{"formula": "Hf3NiGa2Al3", "sg": "P-62m", "xc": "r2SCAN", "mean Bader basin volume (Hf) [Å³]": 15.3, "mean Bader basin volume (Ni) [Å³]": 24.1, "mean Bader basin volume (Ga) [Å³]": 24.3, "mean Bader basin volume (Al) [Å³]": 9.9}
{"formula": "strontium aluminum americium oxide SrAlAmO4", "sg": "I4mm, no. 107", "xc": "r2SCAN", "mean Bader basin volume (Sr) [Å³]": 15.0, "mean Bader basin volume (Al) [Å³]": 3.1, "mean Bader basin volume (Am) [Å³]": 17.3, "mean Bader basin volume (O) [Å³]": 12.6}
{"formula": "Y2Pd6As3", "sg": "P-62m", "xc": "r2SCAN", "mean Bader basin volume (Y) [Å³]": 15.6, "mean Bader basin volume (Pd) [Å³]": 18.9, "mean Bader basin volume (As) [Å³]": 18.8}
{"formula": "YNiSb2", "sg": "P4/nmm", "xc": "r2SCAN", "mean Bader basin volume (Y) [Å³]": 16.1, "mean Bader basin volume (Ni) [Å³]": 14.6, "mean Bader basin volume (Sb) [Å³]": 29.2}
{"formula": "BaRhIn intermetallic", "sg": "P2_1/c, no. 14", "xc": "r2SCAN", "mean Bader basin volume (Ba) [Å³]": 29.5, "mean Bader basin volume (Rh) [Å³]": 27.9, "mean Bader basin volume (In) [Å³]": 30.9}
{"formula": "SrMnO2Br", "sg": "Cmcm, no. 63", "xc": "r2SCAN+U", "mean Bader basin volume (Sr) [Å³]": 18.0, "mean Bader basin volume (Mn) [Å³]": 11.2, "mean Bader basin volume (O) [Å³]": 15.0, "mean Bader basin volume (Br) [Å³]": 38.9}
{"formula": "SrSnOTe", "sg": "Pbcm", "xc": "r2SCAN+rVV10", "mean Bader basin volume (Sr) [Å³]": 19.9, "mean Bader basin volume (Sn) [Å³]": 25.9, "mean Bader basin volume (O) [Å³]": 16.1, "mean Bader basin volume (Te) [Å³]": 48.4}
{"formula": "WCo2Ni intermetallic", "sg": "P4/mmm, no. 123", "xc": "r2SCAN", "mean Bader basin volume (W) [Å³]": 13.5, "mean Bader basin volume (Co) [Å³]": 10.8, "mean Bader basin volume (Ni) [Å³]": 10.9}
{"formula": "MgAg2Zn intermetallic", "sg": "P4/mmm, no. 123", "xc": "r2SCAN", "mean Bader basin volume (Mg) [Å³]": 5.9, "mean Bader basin volume (Ag) [Å³]": 22.5, "mean Bader basin volume (Zn) [Å³]": 15.8}
{"formula": "KMnHP3O10", "sg": "C2/c, no. 15", "xc": "r2SCAN+U", "mean Bader basin volume (K) [Å³]": 22.1, "mean Bader basin volume (Mn) [Å³]": 7.7, "mean Bader basin volume (H) [Å³]": 1.1, "mean Bader basin volume (P) [Å³]": 2.9, "mean Bader basin volume (O) [Å³]": 16.9}
{"formula": "Cu2Zn3(AsO4)4", "sg": "P1, no. 1", "xc": "r2SCAN", "mean Bader basin volume (Cu) [Å³]": 10.3, "mean Bader basin volume (Zn) [Å³]": 9.7, "mean Bader basin volume (As) [Å³]": 7.6, "mean Bader basin volume (O) [Å³]": 14.4}
{"formula": "Ba3Rh2In2 intermetallic", "sg": "Pbcm, no. 57", "xc": "r2SCAN", "mean Bader basin volume (Ba) [Å³]": 29.8, "mean Bader basin volume (Rh) [Å³]": 28.8, "mean Bader basin volume (In) [Å³]": 32.9}
{"formula": "Ba7Bi2SbO2", "sg": "I4/mmm, no. 139", "xc": "r2SCAN+rVV10", "mean Bader basin volume (Ba) [Å³]": 29.3, "mean Bader basin volume (Bi) [Å³]": 60.9, "mean Bader basin volume (Sb) [Å³]": 54.0, "mean Bader basin volume (O) [Å³]": 16.5}
{"formula": "LaPd8Pt4", "sg": "I4/mmm", "xc": "r2SCAN", "mean Bader basin volume (La) [Å³]": 19.9, "mean Bader basin volume (Pd) [Å³]": 16.2, "mean Bader basin volume (Pt) [Å³]": 17.1}
{"formula": "K2CoSi3O8", "sg": "P1, no. 1", "xc": "r2SCAN+U", "mean Bader basin volume (K) [Å³]": 20.6, "mean Bader basin volume (Co) [Å³]": 11.8, "mean Bader basin volume (Si) [Å³]": 2.8, "mean Bader basin volume (O) [Å³]": 17.4}
{"formula": "francium uranium bromide Fr2UBr6", "sg": "Fm-3m, no. 225", "xc": "r2SCAN+U", "mean Bader basin volume (Fr) [Å³]": 45.3, "mean Bader basin volume (U) [Å³]": 19.9, "mean Bader basin volume (Br) [Å³]": 41.8}
{"formula": "MgTi2Pd9 intermetallic", "sg": "P4/mmm, no. 123", "xc": "r2SCAN", "mean Bader basin volume (Mg) [Å³]": 5.5, "mean Bader basin volume (Ti) [Å³]": 9.5, "mean Bader basin volume (Pd) [Å³]": 17.2}
{"formula": "Ba2CaCeGd2Cu2Ti2O14", "sg": "P4mm, no. 99", "xc": "r2SCAN+U", "mean Bader basin volume (O) [Å³]": 12.7}
{"formula": "MgPd2Zn", "sg": "P4/mmm", "xc": "r2SCAN", "mean Bader basin volume (Mg) [Å³]": 5.5, "mean Bader basin volume (Pd) [Å³]": 21.1, "mean Bader basin volume (Zn) [Å³]": 11.3}
{"formula": "Pd7AsP2", "sg": "I4/mmm, no. 139", "xc": "r2SCAN", "mean Bader basin volume (Pd) [Å³]": 15.8, "mean Bader basin volume (As) [Å³]": 16.5, "mean Bader basin volume (P) [Å³]": 12.7}
{"formula": "actinium manganese chromium oxide Ac2MnCrO6", "sg": "Cmmm, no. 65", "xc": "r2SCAN+U", "mean Bader basin volume (Mn) [Å³]": 7.2, "mean Bader basin volume (Cr) [Å³]": 7.2, "mean Bader basin volume (Ac) [Å³]": 19.9, "mean Bader basin volume (O) [Å³]": 11.7}
{"formula": "Zr2Pd9Ag intermetallic", "sg": "P4/mmm, no. 123", "xc": "r2SCAN", "mean Bader basin volume (Zr) [Å³]": 12.3, "mean Bader basin volume (Pd) [Å³]": 16.7, "mean Bader basin volume (Ag) [Å³]": 15.7}
{"formula": "indium aluminum fluoride In2AlF5", "sg": "P4/mmm, no. 123", "xc": "r2SCAN", "mean Bader basin volume (In) [Å³]": 28.3, "mean Bader basin volume (Al) [Å³]": 3.0, "mean Bader basin volume (F) [Å³]": 14.6}
{"formula": "barium indium antimonide BaInSb", "sg": "Cm, no. 8", "xc": "r2SCAN+rVV10", "mean Bader basin volume (Ba) [Å³]": 30.1, "mean Bader basin volume (In) [Å³]": 30.6, "mean Bader basin volume (Sb) [Å³]": 43.8}